When Sc2PdSb3 (P-4m2) is calculated with DFT-r2SCAN, the incompressibility is 83 GPa.
When Mg₃SnPb₂As₃Sb₃ (Cm) (on the lattice of Cd3SnPb2As3Sb3) is calculated with DFT-r2SCAN, the incompressibility is 35 GPa.
When Na₂MgSnSSe₃ (Cm) is calculated with DFT-PBEsol, the incompressibility is 31 GPa.
When LaBiCu₂O₄ (P3̄m1) is calculated with GAM, the incompressibility is 90 GPa.
We ran WC on TiZnPb2 (P4/mmm) and found that its incompressibility is 72 GPa.
We ran r2SCAN+rVV10 on CdGeCl₄ (C2/m) and found that its incompressibility is 22 GPa.
When MnAu₂Ag₆ (P1̄) is calculated with DFT-PBEsol, the incompressibility is 129 GPa.
We ran DFT-r2SCAN on Ga₂Al₂As₃Sb (R3m) (on the lattice of Ga2Al2P3Sb) and found that its incompressibility is 96 GPa.
When Re3PtS4Te4 (R3m) is calculated with MACE-MPA-0 (machine-learned potential), the incompressibility is 44 GPa.
We ran DFT-r2SCAN on RhPdIn₂ (Fm3̄m) and found that its incompressibility is 152 GPa.
We ran SevenNet-0 (machine-learned potential) on RuCoCu2Al6 (P3m1) and found that its incompressibility is 121 GPa.
We ran MACE-MPA-0 (machine-learned potential) on HfTiZr₂O₂ (Cm) and found that its incompressibility is 177 GPa.